Simulation summary

Calculations on a (11-20) slab of AlSr in R-3m (slab thickness = 4.5 Å) with HSE06 hybrid DFT yield a vacuum work function of 2.85 eV.

Calculations on a (110) slab of Al$_2$NiTi in P4/mmm (slab thickness = 8.0 Å) with HSE06 hybrid DFT yield a vacuum work function of 4.46 eV.

With DFT-LDA, we obtain for V$_{\mathrm{Te}}^{0}$ (next to 1 Mo and 2 Zr) in a sheet of Mo$_2$ZrSe$_4$Te$_2$ (27 atoms/cell) (remark: doubtful) a vacuum work function of 5.05 eV.

Calculations on a (010) slab of Al$_3$Cu$_2$CoZrSc$_2$ in Amm2 (slab thickness = 17.0 Å) with r2SCAN meta-GGA yield a vacuum work function of 3.36 eV.

With r2SCAN meta-GGA, we obtain for a (10-11) slab of Al$_6$Cu$_2$Ru in P-3m1 (slab thickness = 9.9 Å) a vacuum work function of 4.07 eV.

Calculations on a (100) slab of Cu$_4$Ag$_2$Ni in I4mm (slab thickness = 5.5 Å) with r2SCAN+rVV10 (remark: doubtful: the cells may differ in a second way, such as a distortion that only some of them made, so their differences needn't come from the stated change) yield a vacuum work function of 4.48 eV.

Calculations on the (100) surface of SrPd4Si4 in I4/m (8.3 Å film) with HISS yield a vacuum work function of 4.28 eV.

With DFT (PBEsol), we obtain for a (110)-cut slab of Pd$_5$Sc$_4$Ca (film thickness ~9 Å, plane indexed on the ordered lattice, Ba replacing the outermost Ca atoms) a vacuum work function of 3.10 eV.

Calculations on a (10-10) slab of BiY$_4$Mg$_3$ in R-3m (slab thickness = 7.7 Å) with WC yield a vacuum work function of 2.60 eV.

Calculations on the (110) surface of Y5PtZn4 in P4/mmm (10.0 Å film) with DFT-LDA yield a vacuum work function of 2.92 eV.

Calculations on the (101) surface of YSc4Ir5 in P4/mmm (9.5 Å film) with DFT (PBEsol) yield a vacuum work function of 3.48 eV.

Calculations on a (101) slab of Fe$_3$V$_2$Ta in P4/mmm (slab thickness = 10.7 Å) with HSE06 hybrid DFT yield a vacuum work function of 3.67 eV.

Calculations on a (0001) slab of Mo$_2$WV$_2$ in R-3m (slab thickness = 17.7 Å) with MS-B86bl yield a vacuum work function of 3.78 eV.

With DFT (PBEsol), we obtain for a (010) slab of Ti$_3$Zr$_2$Ge$_4$ in P2$_1$/c (slab thickness = 13.8 Å) a vacuum work function of 3.42 eV.

With r2SCAN meta-GGA, we obtain for S$_{\mathrm{Se}}$ in a sheet of CoSe (1 of 18 replaced) a vacuum work function of 4.51 eV.

With rVV10, we obtain for a 2D form of VTi$_2$Se$_6$ in C2/m (thickness of 2 layers) a vacuum work function of 5.51 eV.

With DFT-LDA, we obtain for a (100) slab of Cu$_2$Ni$_7$La$_3$ in C2/m (slab thickness = 4.1 Å) a vacuum work function of 3.65 eV.

With HSE06 hybrid DFT, we obtain for a (100) slab of RhTi$_7$ in Immm (slab thickness = 4.6 Å) a vacuum work function of 3.48 eV.

With HSE06 hybrid DFT, we obtain for a (001) slab of Au$_3$Sc in Pmmn (slab thickness = 5.0 Å) a vacuum work function of 4.40 eV.

With r2SCAN meta-GGA, we obtain for the (001) surface of Fe2Pd5 in C2/c (3.5 Å film) a vacuum work function of 4.35 eV.

With HSE06 hybrid DFT, we obtain for the (11-20) surface of Co3AgCu2 in P3m1 (6.4 Å film) (remark: doubtful: the run may have ended in a false, metastable or unconverged electronic or spin state) a vacuum work function of 4.13 eV.

Calculations on a (100) film of Mg2Ag2In (about 8 Å thick (on the ordered crystal's own axes)) with DFT (PBEsol) yield a vacuum work function of 3.90 eV.

Calculations on a (10-10) slab of InPdHf in P-62m (slab thickness = 19.7 Å) with HISS yield a vacuum work function of 4.29 eV.

With r2SCAN meta-GGA, we obtain for the (11-20) surface of Hf3ZrC2Sn2 in P3m1 (5.0 Å film) a vacuum work function of 3.40 eV.